At the optPBE-vdW level, MnCN2 (P-6m2, No. 187) (cell parameters taken from FeCN2) shows a net magnetic moment of 0.00 μB per atom.
At the AK13 level, Mg3Al2O6 (R3m, No. 160) shows a mean electronic relative permittivity of 2.718, a long-wavelength refractive index (mean over directions) of 1.649 and a birefringence (extraordinary less ordinary index) of -0.030.
At the MS2 level, GaSb (Fm-3m) shows a density of states within about 0.2 eV of the Fermi level of 0.559 states/eV per atom and a mean Fermi velocity of 11.76 10⁵ m/s.
At the HSE06 level, NaLi2O3 (R32) shows a hole mass (harmonic mean over directions) of 2.286 m_e.